Simulation summary

formula & symmetry & method & result \\
\hline
HgRbBrCl$_{2}$ & Cmcm & r2SCAN+rVV10 & field gradient Vzz (Hg) -38.8 ×10²¹ V/m²; field gradient's asymmetry (Hg) 0.01 \\
Pu-Au-Zn compound PuAu$_{2}$Zn$_{3}$ & P6/mmm & r²SCAN & field gradient Vzz (Au) -12.9 ×10²¹ V/m²; field gradient's asymmetry (Au) 0.00; quadrupole coupling size (Au) 171 MHz; highest NQR line (Au) 85.3 MHz \\
La-Pt-Sn compound LaPtSn$_{2}$ & Cmcm & r²SCAN & field gradient Vzz (Pt) 5.14 ×10²¹ V/m²; field gradient's asymmetry (Pt) 0.84 \\
Sr-Pt-Bi compound SrPtBi$_{3}$ & Pmn2$_{1}$ & r2SCAN+rVV10 & field gradient Vzz (Pt) -6.35 ×10²¹ V/m²; field gradient's asymmetry (Pt) 0.53 \\
HgCa$_{2}$Te$_{4}$O$_{10}$Cl$_{2}$ & P$\bar{1}$ & r²SCAN & field gradient Vzz (Hg) -14.1 ×10²¹ V/m²; field gradient's asymmetry (Hg) 0.02 \\
PtIr$_{2}$Mg$_{3}$Gd$_{2}$La & Amm2 & r²SCAN & field gradient Vzz (Ir) 16.7 ×10²¹ V/m²; field gradient's asymmetry (Ir) 0.68; quadrupole coupling size (Ir) 330 MHz; highest NQR line (Ir) 177 MHz \\
Au-Hf-In compound Au$_{2}$HfIn & P4/mmm & r²SCAN & field gradient Vzz (Au) -2.33 ×10²¹ V/m²; field gradient's asymmetry (Au) 0.00; quadrupole coupling size (Au) 30.9 MHz; highest NQR line (Au) 15.4 MHz; field gradient Vzz (Hf) 9.78 ×10²¹ V/m² \\
La-Pt-Bi compound La$_{3}$Pt$_{3}$Bi$_{4}$ & I$\bar{4}$3d & r2SCAN+rVV10 & field gradient Vzz (Pt) -5.27 ×10²¹ V/m²; field gradient's asymmetry (Pt) 0.00 \\
Sr$_{3}$AuGe$_{3}$ (strontium gold germanide) & C2/m & r²SCAN & field gradient Vzz (Au) 42.8 ×10²¹ V/m²; field gradient's asymmetry (Au) 0.07; quadrupole coupling size (Au) 566 MHz; highest NQR line (Au) 283 MHz \\
Ba-Au-Sn compound Ba$_{3}$Au$_{2}$Sn$_{4}$ & C2/m & r²SCAN & field gradient Vzz (Au) 27.3 ×10²¹ V/m²; field gradient's asymmetry (Au) 0.12; quadrupole coupling size (Au) 362 MHz; highest NQR line (Au) 181 MHz \\
Sc-Ir-Pd-Sn compound Sc$_{3}$Ir$_{2}$PdSn$_{3}$ & P$\bar{6}$2m & r²SCAN & field gradient Vzz (Ir) 33.4 ×10²¹ V/m²; field gradient's asymmetry (Ir) 0.00 \\
Hf-Au-Al compound Hf$_{2}$AuAl$_{3}$ & Fmmm & r²SCAN & field gradient Vzz (Au) 2.34 ×10²¹ V/m²; field gradient's asymmetry (Au) 0.01; quadrupole coupling size (Au) 31.0 MHz; highest NQR line (Au) 15.5 MHz \\
PdPt4InGe & P4/mmm & r²SCAN & field gradient Vzz (Ge) 0.25 ×10²¹ V/m² \\
Fe-Ni-Ir compound Fe$_{3}$Ni$_{6}$Ir & P2$_{1}$/m & r²SCAN & field gradient Vzz (Ir) -5.00 ×10²¹ V/m²; field gradient's asymmetry (Ir) 0.52; quadrupole coupling size (Ir) 98.6 MHz; highest NQR line (Ir) 51.5 MHz \\
Ba-Rh-Ag compound Ba$_{6}$RhAg & R$\bar{3}$ & r²SCAN & field gradient Vzz (Ba) -6.42 ×10²¹ V/m²; field gradient's asymmetry (Ba) 0.34; quadrupole coupling size (Ba) 36.6 MHz; highest NQR line (Ba) 18.7 MHz; field gradient Vzz (Rh) -0.28 ×10²¹ V/m²; field gradient's asymmetry (Rh) 0.00 \\
Zr-Pd-Au compound ZrPd$_{5}$Au$_{2}$ & Pbam & r²SCAN & field gradient Vzz (Au) -9.63 ×10²¹ V/m²; field gradient's asymmetry (Au) 0.17 \\